formula; system; theory; remark; result
Cu(111)-supported W4 cluster; lowest total energy among the structures sampled, no cluster-surface reaction; DFT (PBEsol); "the same calculation in r2SCAN+rVV10 missed its lab check; rests on an intact structure that is metastable against reacting with the surface"; "−E_form per atom of the adsorbed cluster, relative to isolated adatoms (positive = stable) 2.90 eV; binding energy of one atom to the rest of the adsorbed cluster, relative to an isolated adatom (positive if bound) 3.55 eV; formation energy per atom relative to the bulk metal 2.67 eV; E_b/n relative to isolated gas-phase atoms (positive = bound) 6.47 eV; energy cost of dividing into two surface-bound clusters with 2 and 2 atoms 3.91 eV"
dried amorphous SiO2, with strained, exposed Si and 1.4 free OH per nm²; C atom (bonded to 2 H, C and Si) of intact adsorbed Si(nPr)(OMe)3, coverage 0.69 per nm²; r²SCAN on r²SCAN+rVV10 geometries; "one small patch, and a learned potential made the glass; the surface is metastable, as it has a lower form"; "Q_Bader of C (ground state) -0.62 e; net Bader charge of the core-ionized carbon atom, core-hole charge included -1.36 e; extra electrons in the adsorbate's Bader volumes with the core hole relative to the ground state (overestimate of charge transfer) 0.10"
Pt(MeCp)Me3 adsorbed on fluorinated monoclinic HfO2(-111), with 18.3 F per nm²; coverage 0.76 per nm², intact; r²SCAN+rVV10; "not checked against measurements; the surface is metastable, as it has a lower form; a bond of the surface opens"; adsorbate binding energy E_b (more negative = stronger binding) -0.77 eV
gas-phase formation of MoHCl₄ and BH₂Cl from MoCl₅ and BH₃ via ligand exchange; -; r²SCAN-D4//ωB97X-D3(BJ); not checked against measurements; H(products) − H(reactants) at 298 K -32.8 kJ mol⁻¹
amorphous InGaZnO₄ quenched at 3 K/ps; "O atom (bonded to 2 In and 3 Zn; to 2 In and 2 Zn without the defect; 2.42 Å from the defect) at an O vacancy (charge +2; the missing O was bonded to 1 In, 1 Ga and 2 Zn; nearest metals Zn at 1.8 Å, Zn at 1.8 Å, Ga at 2.7 Å, In at 3.0 Å and Zn at 3.0 Å)"; r2SCAN meta-GGA; "not checked against measurements; a learned potential made the glass; includes a lasting rearrangement of the glass; without the cell's charged background, about 0.2 eV higher per unit of positive charge; with the core hole its sign may differ"; "ΔE_B(O 1s, initial state) with respect to the pristine-film O average 0.40 eV; O 1s binding energy shift in the initial-state approximation, relative to the same atom without the defect 0.52 eV"
bare Ru(0001); ordered monolayer of the alcohol C18H38O (R-OH → RO* + ½ H2, R = octadecyl); optB88-vdW on rev-vdW-DF2 geometries; this kind of calculation missed its lab check; coverage Γ of lowest E per molecule (tested at 3.97, 4.54 and 5.29) 3.97 molecules/nm²
single Ni atom on S-deficient freestanding monolayer 1T-TiS₂, with a closest pair of S atoms removed from the top and bottom surfaces; -; HSE06+rVV10 on r²SCAN+rVV10 geometries; "not checked against measurements; the empty opening is metastable"; cross-layer diffusion barrier from the global-minimum site 1.45 eV
AlN(10-10), with one NH2 on each top Al and one H on each top N; band of the N-H stretch of weakly hydrogen-bonded NH bonded to three Al (one mode per cell) at the reacting site after the step N-H* + HfCl4 → N-HfCl3* + HCl, 0.9 nm² cell; HSE06-D3(BJ); "not checked against measurements; the product may have lower forms"; per-cell infrared absorption intensity for light polarized normal to the surface 36 km/mol
an isolated pair of neutral Ga and Cs atoms; lowest electronic state found, positive if the Cs end is positive; scalar-relativistic r²SCAN; -; "dipole moment at a separation of 0.7 Å 1.54 D; dipole moment at a separation of 0.8 Å 1.66 D; dipole moment at a separation of 0.9 Å 2.54 D; dipole moment at a separation of 1 Å 3.56 D; dipole moment at a separation of 1.1 Å 4.35 D; dipole moment at a separation of 1.2 Å 4.93 D"
interstitial O at the asymmetric 35.4° grain boundary (1 -4 1)/(-11 -4 5) (Σ27) in fcc Rh; site ranked 132 of 146 from the most stable by a learned potential, 1.09 solute atoms per nm²; PBEsol + Landauer transport; the same calculation in r2SCAN missed its lab check on pure metals' clean boundaries; "ΔRA relative to the clean boundary 0.043 fΩ m²; area-normalized resistance 0.499 fΩ m²; mean electron reflectance with the (1 4̄ 1) grain as the incident side 54.0 %; mean electron reflectance with the (1̄1 4̄ 5) grain as the incident side 53.6 %; Landauer conductance per unit area 1.079 ×10¹⁵ S/m²"
a-Si:H (10% H, H₁₂Si₁₀₈ cell); reaction Si-Si + NH3 → Si-NH2 + H-Si of one molecule with one Si-Si bond, at one 2.45 Å bond picked for a low product, with the attacked Si bonded to 1 H and 3 Si, and the leaving Si to 4 Si at angles of 109°, 119° and 122° to the bond; transition-state theory on r²SCAN+rVV10; "not checked against measurements; a learned potential made the glass; other bonds change too; the highest of 2 saddles; includes the molecule's move from another atom, where it may react more easily; no tunnelling or back reaction"; "log10 of the attempt frequency in s⁻¹ at 25 °C, including the zero-point energy factor 14.4; lg k at 400 °C (rate constant k in s⁻¹, reactant molecule already beside the bond) -1.2; log10 of the attempt frequency in s⁻¹ at 400 °C, including the zero-point energy factor 13.0; lg k at 900 °C (rate constant k in s⁻¹, reactant molecule already beside the bond) 4.4; log10 of the attempt frequency in s⁻¹ at 900 °C, including the zero-point energy factor 12.5"
gas-phase reaction AlH2(CH3CH(CH3)O) → AlH2(CH3) + CH3CHO; -; CCSD(T)//PBE0-D3(BJ); "the same calculation in ωB97M-V missed its lab check on main-group barriers; the saddle lies below the separated products"; single-step activation enthalpy at 298 K 166.2 kJ mol⁻¹